HSE06 run on Cd3O2F2 (P21/c) finished: computed energy gap = 2.4 eV
HSE06 run on C5H6N2O4 (P-1) finished: computed energy gap = 4.9 eV
HSE06 run on CdSbO2I (P21/m) finished: computed energy gap = 2.3 eV
HSE06 run on RbBiPo2 (R-3m) finished: computed energy gap = 0.9 eV
HSE06 run on Cs2VF4 (I4/mmm) finished: computed energy gap = 3.7 eV
GW (G0W0 from HSE06) run on ScTi2O5 (Cc) finished: computed energy gap = 1.7 eV
HSE06 run on Na2PbTeO6 (Pnn2) finished: computed energy gap = 2.6 eV
HSE06 run on LiAgPuCl6 (P-31c) finished: computed energy gap = 2.0 eV
r2SCAN+rVV10 run on ordered Rb0.75Li0.25TlCl2 (C2/m) finished: computed energy gap = 3.4 eV
r2SCAN+U run on SrCrF4 (C2/c) finished: computed energy gap = 3.0 eV
GW (G0W0 from r2SCAN) run on Be2SnGeP4 (I-4) finished: computed energy gap = 1.8 eV
HSE06 run on TlGaSiF6 (P3m1) finished: computed energy gap = 5.7 eV